First-principles data

| Formula | Symmetry | System | Theory | Remark | Result |
|---|---|---|---|---|---|
| L21 ScPd2In | - | (110) facet, film thickness 4.6 Å | r2SCAN meta-GGA | - | work function 3.84 eV |
| Hf3Ge2 | P4/mbm | Mo substituting for Ge, 1 in 12 | HSE06 hybrid DFT | - | DOS within ~0.4 eV of E_F 0.462 states/eV per atom |
| intermetallic CuNiCo6Al4 | I4/mmm | - | DFT (PBEsol) | - | density 7.304 g cm⁻³; mean nearest-neighbour distance 2.423 Å; length of lattice vector a 3.993 Å; unit-cell parameter c 16.65 Å; average nearest-neighbor distance around Cu (CN = 8) 2.406 Å; average nearest-neighbor distance around Ni (CN = 8) 2.406 Å |
| lead manganese oxide (PbMn2O6) | P-31m | - | PBEsol+DMFT | not the ground state | largest screened d-shell local moment in the paramagnetic phase 2.853 μ_B; maximum short-time (τ = 0) d-shell moment 3.075 μ_B |